DFT results

According to MS0, Ir at the Be position in zinc-blende BeSe (#216) (1-in-27 replacement) has a net spin moment of the cell of 3.001 μB and a largest spin moment on one atom of 1.558 μB.

According to PBEsol+DMFT, SrCrMn2F8 (#65) (remark: not the ground state) has a largest lasting moment of a d shell in the paramagnet of 4.923 μB and a largest instantaneous moment of a d shell of 4.931 μB.

According to DFT-r2SCAN, Pt substituting for Ni (site 1 of 2) in Ni2Si (Pnma) (1 in 16) has a density of states within about 0.4 eV of the Fermi level of 0.380 states/eV per atom.

At the r²SCAN+SOC level, the (11-20) surface of HfTaNb (P3m1) (7.0 Å film) shows a density of states within about 0.2 eV of the Fermi level of 1.350 states/eV per atom.

At the r²SCAN+SOC level, Mg8PdAu2 (Immm) shows a density of states within about 0.4 eV of the Fermi level of 0.319 states/eV per atom.

At the DFT-r2SCAN level, Cl at the Te position (site 1 of 5) in Ga7Te10 (#155) (1-in-20 replacement) shows a lattice constant a of 14.45 Å, a lattice constant c of 18.27 Å, a mean distance from the doped site to its 3 nearest neighbours of 2.862 Å and a change in volume per atom of -0.092 %.

According to HISS, CrRh3 (P-6m2) has a density of states within about 0.4 eV of the Fermi level of 0.629 states/eV per atom.

According to DFT-PBEsol, HfIrGe(10-10) surface (#186) (11.0 Å thin film) (remark: doubtful: the cells may differ in a second way, such as a distortion that only some of them made, so their differences needn't come from the stated change) has a surface energy of 2.00 J/m2.

At the DFT-r2SCAN level, YZn12 (#12) shows a lattice constant a of 10.12 Å, a lattice constant b of 8.764 Å and a lattice constant c of 5.120 Å.

At the MS-PBEl level, HfZrCo2Zn2 (#6) (remark: doubtful: it includes the strain energy of another functional's geometry) shows an energy of mixing from ZrCoZn and HfCoZn in the Cmcm structure of 1.330 meV/atom.

At the rVV10 level, a two-dimensional structure of VSnS4 (#31) (1-layer) (remark: doubtful) shows a work function of 5.94 eV.

At the DFT-r2SCAN level, HfAg4Zn5(1 1 0) surface (#123) (4.3 Å thin film) (remark: doubtful) shows a density of states within about 0.2 eV of the Fermi level of 0.402 states/eV per atom.

At the DD-RSH-CAM level, Te at the Nb position in fergusonite YNbO4 (1-in-8 replacement) shows a computed gap between filled and empty levels of 2.764 eV, a net spin moment of the cell of 1 μB and a largest spin moment on one atom of 0.228 μB.

At the PET-OMAD-S (machine-learned potential) level, Ca3Cu3As2Sb (#189) shows a volume of 19.1 Å³/atom.

According to mBEEF, a neutral vacant Pb site in SrPb2O2Cl2 (#12) (28-atom cell, μi = μi(pure element)) (remark: doubtful: it includes the strain energy of another functional's geometry) has a formation energy of 4.02 eV.

At the DFT-PBEsol level, Cs substituting for K in K2AuMnBr6 (P-1) (1 in 6) shows a substitution energy of -0.25 eV.